Within transition-state theory on optB88-vdW//r²SCAN+rVV10, the reaction Ru(tmm)(CO)3 → Ru(tmm)(CO)2* + CO* (Ru(tmm)(CO)3 = tricarbonyl(trimethylenemethane)ruthenium) at a full inhibitor layer of isopropanol (bound by iPrOH → C3H7O* + ½ H2; 5.0 per nm²), less one molecule per cell, on TiN (100), bare (1.78 nm² cell, gas at 10 Pa) (remark: not checked against measurements; from a constrained structure, not a true saddle; its electronic state is in doubt; the top may be a constrained point on the way into the layer; with estimated vibrations) is found to have a Arrhenius activation energy of the reaction from the adsorbed state (250 °C) of 1.35 eV, a log10 of the rate constant of the reaction from the adsorbed state in s⁻¹ (250 °C) of -1.7 and a log10 of the forward rate per site in s⁻¹, ignoring the reverse reaction (250 °C) of -9.1.
Within transition-state theory on rev-vdW-DF2//r²SCAN+rVV10, the reaction Mo(NtBu)2(NMe2)* + H2 → MoH(NtBu)2* + HNMe2 on wurtzite CoO(0001) with 5.7 bridging OH per nm² (a model of cobalt's native oxide), carrying the product of O-H* + Mo(NtBu)2(NMe2)2 → O-Mo(NtBu)2(NMe2)* + HNMe2 (1.40 nm² cell, gas at 10 Pa) (remark: not checked against measurements; the reference surface relaxed to a lower form; this method nearly closes the oxide's gap; with estimated vibrations) is found to have a Arrhenius activation energy of the reaction from the adsorbed state (250 °C) of 1.26 eV, a log10 of the rate constant of the reaction from the adsorbed state in s⁻¹ (250 °C) of -2.0, a log10 of the reverse rate constant in s⁻¹ (250 °C) of 1.3, a Arrhenius activation energy of desorption of the gaseous product (250 °C) of 0.95 eV, a log10 of the rate constant of desorption of the gaseous product in s⁻¹ (250 °C) of 8.8 and a log10 of the reaction probability per collision (250 °C) of -14.6.
Within transition-state theory on optB88-vdW//r²SCAN+rVV10, the reaction [C8H17O3P]H* + HfCp(NMe2)3 → [C8H17O3P]Hf(C5H5)(NMe2)2* + HNMe2 (HfCp(NMe2)3 = (cyclopentadienyl)tris(dimethylamido)hafnium) at a full inhibitor layer of octylphosphonic acid (bound by OctPO3H2 + OH* → PC8H18O3* + H2O; 4.1 per nm²) on OH-terminated amorphous SiO2 (4.1 OH nm⁻²) (1.45 nm² cell, gas at 10 Pa) (remark: not checked against measurements; from a constrained structure, not a true saddle; one patch of a glass that a learned potential made; the slab has a lower form; with estimated vibrations) is found to have a Arrhenius activation energy of the reaction from the adsorbed state (250 °C) of 4.82 eV, a log10 of the rate constant of the reaction from the adsorbed state in s⁻¹ (250 °C) of -36.2 and a log10 of the reaction probability per collision (250 °C) of -47.0.
Within transition-state theory on r²SCAN+rVV10, the reaction MoO2(acac)2 → MoO(acac)2* + O* (MoO2(acac)2 = bis(acetylacetonato)dioxomolybdenum) at a full inhibitor layer of (dimethylamino)trimethylsilane (bound by SiMe3(NMe2) → SiC5H14N* + ½ H2; 2.0 per nm²) on W(110) (clean surface) (1.48 nm² cell, gas at 10 Pa) (remark: not checked against measurements; the inhibitors move aside, over an unknown barrier; with estimated vibrations) is found to have a Arrhenius activation energy of the reaction from the adsorbed state (250 °C) of 0.72 eV, a log10 of the prefactor of the reaction from the adsorbed state in s⁻¹ (250 °C) of 13.4, a log10 of the rate constant of the reaction from the adsorbed state in s⁻¹ (250 °C) of 6.5, a log10 of the reverse rate constant in s⁻¹ (250 °C) of 1.0 and a log10 of the reaction probability per collision (250 °C) of 0.0.
The reaction HfCl4 → HfCl3* + Cl* at a full inhibitor layer of butyl(dimethylamino)dimethylsilane (bound by SiMe2(nBu)(NMe2) + H* → SiC6H15* + C2H7N; 2.5 per nm²) on OH-terminated amorphous HfO2 (6.7 OH nm⁻²) (1.19 nm² cell, gas at 10 Pa) was studied in transition-state theory on rev-vdW-DF2//r²SCAN+rVV10 (remark: not checked against measurements; from a constrained structure, not a true saddle; one patch of a glass that a learned potential made; the top may be a constrained point on the way into the layer; the top of the way in, as none of the reaction's own was located; with estimated vibrations), where its Arrhenius activation energy of the reaction from the adsorbed state (250 °C) equals 1.53 eV, its log10 of the rate constant of the reaction from the adsorbed state in s⁻¹ (250 °C) equals -3.8 and its log10 of the reaction probability per collision (250 °C) equals -16.9.
The reaction Ru(tmm)(CO)3 → Ru(CO)3* + tmm* (Ru(tmm)(CO)3 = tricarbonyl(trimethylenemethane)ruthenium) on bare Cu(110) (1.08 nm² cell, gas at 10 Pa) was studied in transition-state theory on r²SCAN+rVV10 (remark: this method missed its lab check on sticking probabilities; a higher saddle may lie on the way; crowded by its periodic images; the adsorbed molecule has a nearly broken bond), where its Arrhenius activation energy of the reaction from the adsorbed state (250 °C) equals 0.39 eV, its log10 of the prefactor of the reaction from the adsorbed state in s⁻¹ (250 °C) equals 13.7, its log10 of the rate constant of the reaction from the adsorbed state in s⁻¹ (250 °C) equals 10.0 and its log10 of the forward rate per site in s⁻¹, ignoring the reverse reaction (250 °C) equals 4.2.
The reaction Ru(EtCp)* + H2 → RuH(EtCp)* + H* (with that H on an atom that held the fragment) on amorphous Si3N4 with 4.3 NH2 and 4.3 NH per nm², carrying the product of N-H* + Ru(EtCp)(NC4H4) → N-Ru(EtCp)* + pyrrole (1.16 nm² cell, gas at 10 Pa) was studied in transition-state theory on r²SCAN+rVV10 (remark: not checked against measurements; a higher saddle may lie on the way; a lower path may exist; its edge-sharing tetrahedra may be unusually reactive; one patch of a glass that a learned potential made; the precursor's own reaction is doubtful; the slab has a lower form), where its Arrhenius activation energy of the reaction from the adsorbed state (250 °C) equals 0.88 eV, its log10 of the prefactor of the reaction from the adsorbed state in s⁻¹ (250 °C) equals 10.4, its log10 of the rate constant of the reaction from the adsorbed state in s⁻¹ (250 °C) equals 2.0, its log10 of the reverse rate constant in s⁻¹ (250 °C) equals 4.1 and its log10 of the forward rate per site in s⁻¹, ignoring the reverse reaction (250 °C) equals -5.7.
The reaction [C8H17S]* + HfCl4 → Cl* + [C8H17S]HfCl3 at a full inhibitor layer of 1-octanethiol (bound by OctSH → C8H17S* + ½ H2; 5.7 per nm²) on bare Ru(0001) (1.57 nm² cell, gas at 10 Pa) was studied in transition-state theory on r²SCAN+rVV10 (remark: not checked against measurements; from a constrained structure, not a true saddle; the top may be a constrained point on the way into the layer; with estimated vibrations), where its Arrhenius activation energy of the reaction from the adsorbed state (250 °C) equals 3.02 eV, its log10 of the prefactor of the reaction from the adsorbed state in s⁻¹ (250 °C) equals 12.4, its log10 of the rate constant of the reaction from the adsorbed state in s⁻¹ (250 °C) equals -16.7 and its log10 of the reaction probability per collision (250 °C) equals -31.5.